First-principles data

| crystal | space group | system | functional | remark | result |
|---|---|---|---|---|---|
| tetragonal La$_{2}$Ir$_{4}$NiGe$_{3}$ | No. 115 | - | r2SCAN+SOC | - | electronic density of states near the Fermi level (within about 0.4 eV) 0.621 states/eV per atom |
| tetragonal Ru$_{7}$Ge$_{2}$Si$_{5}$ | No. 123 | point defect Ga$_\text{Si}$ (site 2 of 3), doped with 20% gallium | WC | - | electronic density of states near the Fermi level (within about 0.4 eV) 0.238 states/eV per atom |
| trigonal Zr$_{2}$N$_{2}$Te | No. 164 | - | r2SCAN+SOC | - | electronic density of states near the Fermi level (within about 0.4 eV) 0.110 states/eV per atom |
| monoclinic La$_{3}$NPBi | No. 11 | - | GGA-PBEsol | - | electronic density of states near the Fermi level (within about 0.4 eV) 0.180 states/eV per atom; VRH shear modulus G 24.34 GPa; Young's modulus (Voigt–Reuss–Hill average) 59.97 GPa; Poisson's ratio (Voigt–Reuss–Hill average) 0.232; longitudinal acoustic velocity (polycrystalline average) 3.345 km s⁻¹; shear sound speed (polycrystalline) 1.976 km s⁻¹ |
| trigonal TaWGe | No. 157 | vanadium on the Ta site, on 1 of 9 sublattice sites | GAM | - | electronic density of states near the Fermi level (within about 0.4 eV) 0.422 states/eV per atom |
| Ru2Al3 | I4/mmm | Ni substituting for Al (next to 9 Al and 5 Ru), 1 in 27 | HISS | - | electronic density of states near the Fermi level (within about 0.4 eV) 0.208 states/eV per atom |
| orthorhombic Pd$_{5}$Cu$_{3}$ | No. 65 | - | r2SCAN+SOC | - | electronic density of states near the Fermi level (within about 0.4 eV) 0.850 states/eV per atom |
| tetragonal Ni$_{4}$ZnAl$_{3}$ | No. 123 | - | r²SCAN | - | electronic density of states near the Fermi level (within about 0.4 eV) 0.464 states/eV per atom |
| BaGaSnSb3 | P21/m | - | MS2 | - | electronic density of states near the Fermi level (within about 0.4 eV) 0.225 states/eV per atom |
| tetragonal Bi$_{2}$O$_{2}$Te | No. 139 | point defect H$_\text{O}$, doped with 25% hydrogen | HISS | doubtful: the average over energy may be far from the value at the Fermi level itself, and can even change the other way | electronic density of states near the Fermi level (within about 0.4 eV) 0.297 states/eV per atom |
| cubic Cr$_{6}$GaGe | No. 200 | point defect Pb$_\text{Ga}$, on 1 of 4 sublattice sites | HSE06 | - | electronic density of states near the Fermi level (within about 0.4 eV) 0.573 states/eV per atom |
| HfTiTe4 | P-3m1 | - | mBEEF | - | electronic density of states near the Fermi level (within about 0.4 eV) 0.374 states/eV per atom |
| tetragonal Ba$_{5}$SrMg$_{4}$ | No. 123 | point defect Li$_\text{Mg}$ (site 1 of 2), on 1 of 16 sublattice sites | HSE06 | - | electronic density of states near the Fermi level (within about 0.4 eV) 0.892 states/eV per atom |
| IrNi | R-3m | Pt substituting for Ni, 1 in 16 | r²SCAN | - | electronic density of states near the Fermi level (within about 0.4 eV) 1.357 states/eV per atom |
| rhombohedral V$_{2}$Mo$_{2}$Al$_{3}$ | No. 166 | point defect Ta$_\text{Mo}$, on 1 of 8 sublattice sites | HISS | - | electronic density of states near the Fermi level (within about 0.4 eV) 0.429 states/eV per atom |
| Y5Si3 | P63/mcm | Pd substituting for Y (8-fold site), 5% Pd | HISS | - | electronic density of states near the Fermi level (within about 0.4 eV) 0.336 states/eV per atom |
| orthorhombic Sr$_{2}$Zn$_{4}$AlSn$_{3}$ | No. 21 | - | r2SCAN+rVV10 | - | electronic density of states near the Fermi level (within about 0.4 eV) 0.217 states/eV per atom |
| trigonal TiMoSe$_{2}$Te$_{2}$ | No. 156 | point defect S$_\text{Se}$ (site 4 of 4), on 1 of 12 sublattice sites | rev-vdW-DF2 | - | electronic density of states near the Fermi level (within about 0.4 eV) 0.504 states/eV per atom |
| ScCo2NiC | P4/mmm | neutral C-on-Ni antisite, 30-atom cell | GGA-PBEsol | - | electronic density of states near the Fermi level (within about 0.4 eV) 0.627 states/eV per atom |
| delta′-Ti$_{2}$N | - | point defect W$_\text{Ti}$, on 1 of 20 sublattice sites | r2SCAN+SOC | - | electronic density of states near the Fermi level (within about 0.4 eV) 0.481 states/eV per atom |
| tetragonal Ti$_{2}$RuB$_{2}$ | No. 127 | neutral point defect Vac$_\text{Ti}$, 30 atoms/cell | r²SCAN | - | electronic density of states near the Fermi level (within about 0.4 eV) 0.311 states/eV per atom |
| orthorhombic UWB$_{4}$ | No. 65 | point defect Zr$_\text{U}$, on 1 of 4 sublattice sites | GGA-PBEsol | - | electronic density of states near the Fermi level (within about 0.4 eV) 0.687 states/eV per atom; degree of spin polarisation around E$_{F}$ 7.03 %; largest local magnetic moment (spin contribution) 0.318 Bohr magnetons |
| TaCo2Al | Fm-3m | W substituting for Al, 1 in 8 | GGA-PBEsol | - | electronic density of states near the Fermi level (within about 0.4 eV) 0.609 states/eV per atom; degree of spin polarisation around E$_{F}$ -6.04 %; total magnetic moment per cell 18.35 Bohr magnetons; largest local magnetic moment (spin contribution) 1.197 Bohr magnetons |
| VRh3 | Pm-3m | - | r2SCAN+SOC | - | electronic density of states near the Fermi level (within about 0.4 eV) 0.673 states/eV per atom |